[PET-OMat-S (machine-learned potential)] Mo₅As₂P₃ (P6̄m2): energy of formation = -0.50 eV per atom
[r2SCAN] ZnGa₂SiP₄ (I4̄2m) (remark: without LO-TO splitting): top optical phonon = 473 cm⁻¹
[r2SCAN] RbNaZn₂P₂ (P4mm) (remark: without LO-TO splitting): top optical phonon = 299 cm⁻¹
[r2SCAN+D3(BJ)-ATM] Sr₂CaRuSe₆ (I4/m): volume = 25.6 Å³ per atom